Simulation summary

LaScTl2Se4 (P2/m), hafnium dopant on a scandium site, 1/4 substitution by r²SCAN -> lattice constant a 7.258 Å, lattice constant b 4.151 Å, lattice constant c 8.101 Å, mean distance from the doped site to its 6 nearest neighbours 2.723 Å, change in volume per atom -0.234 %